Calculated properties

PtNiFe2 (space group P4/mmm, tetragonal) | EAM (force field) | mixing enthalpy with respect to P4/mmm FePt and P4/mmm FeNi -12.74 meV per atom